Simulation summary

Compound, Symmetry, System, Functional, Remark, Result
wurtzite beryllium oxide, No. 186, "F substituting for O paired with Li substituting for Be, in its lowest form at each charge", DFT-HSE06, the pair may not be bound; not checked against measurements, "thermodynamic transition level ε(0/-2) relative to the valence band maximum at a hydrostatic volumetric strain of -1.5% 8.673 eV; thermodynamic transition level ε(0/-2) relative to the valence band maximum at a hydrostatic volumetric strain of +1.5% 8.469 eV; Fermi level above EV at which the stable charge state changes between 0 and -2, with -2% biaxial strain in the (001) plane 8.643 eV; Fermi level above EV at which the stable charge state changes between 0 and -2, with +2% biaxial strain in the (001) plane 8.308 eV; Fermi level above EV at which the stable charge state changes between 0 and -2, for the lowest-energy defect orientation at -1% strain under uniaxial stress along [100] 8.579 eV; Fermi level above EV at which the stable charge state changes between 0 and -2, for the lowest-energy defect orientation at +1% strain under uniaxial stress along [100] 8.514 eV"
zinc-blende indium phosphide, No. 216, "N substituting for P paired with a P-site vacancy, in its lowest form at each charge", DFT-HSE06, -, "thermodynamic transition level ε(+1/-1) relative to the valence band maximum at a hydrostatic volumetric strain of -1.5% 0.951 eV; thermodynamic transition level ε(+1/-1) relative to the valence band maximum at a hydrostatic volumetric strain of +1.5% 1.055 eV; (+1/-1) transition level above the valence band maximum under -2% biaxial (001) in-plane strain, for the lowest-energy orientation 0.752 eV; (+1/-1) transition level above the valence band maximum under +2% biaxial (001) in-plane strain, for the lowest-energy orientation 0.915 eV; Fermi level above EV at which the stable charge state changes between +1 and -1, for the lowest-energy defect orientation at -1% strain under uniaxial stress along [110] 0.930 eV; Fermi level above EV at which the stable charge state changes between +1 and -1, for the lowest-energy defect orientation at +1% strain under uniaxial stress along [110] 0.987 eV"
Si2N2O, Cmc21, "vacancy of O next to a vacancy of Si, in its lowest form at each charge", DFT-HSE06, the supercell may bias an open shell's anisotropy; not checked against measurements, "thermodynamic transition level ε(-1/-2) relative to the valence band maximum at a hydrostatic volumetric strain of -1.5% 3.144 eV; thermodynamic transition level ε(-1/-2) relative to the valence band maximum at a hydrostatic volumetric strain of +1.5% 3.027 eV; Fermi level above EV at which the stable charge state changes between -1 and -2, with -2% biaxial strain in the (001) plane 3.105 eV; Fermi level above EV at which the stable charge state changes between -1 and -2, with +2% biaxial strain in the (001) plane 3.092 eV; defect level E(-1/-2) − Ev, uniaxially stressed along [100] to -1% strain 3.080 eV; defect level E(-1/-2) − Ev, uniaxially stressed along [100] to +1% strain 3.081 eV"
θ-Al2O3, C2/m, "N on O's site next to N on O's site, in its lowest form at each charge", DFT-HSE06, the pair may not be bound; its two charges lie on unlike sites or axes; not checked against measurements, "thermodynamic transition level ε(0/-2) relative to the valence band maximum at a hydrostatic volumetric strain of -1.5% 4.001 eV; thermodynamic transition level ε(0/-2) relative to the valence band maximum at a hydrostatic volumetric strain of +1.5% 3.921 eV; Fermi level above EV at which the stable charge state changes between 0 and -2, with -2% biaxial strain in the (001) plane 3.879 eV; Fermi level above EV at which the stable charge state changes between 0 and -2, with +2% biaxial strain in the (001) plane 4.021 eV; defect level E(0/-2) − Ev, uniaxially stressed along [100] to -1% strain 3.926 eV; defect level E(0/-2) − Ev, uniaxially stressed along [100] to +1% strain 3.992 eV"